Simulation summary

bcc Mo Σ5 (001) twist grain boundary containing Ca, Mo-site substitution at the site of greatest compression, GB area per solute 0.99 nm² by r2SCAN (remark: this method missed its lab check) -> E_seg vs. substitutional solute in bulk Mo (E_seg < 0: segregation favored) -0.07 eV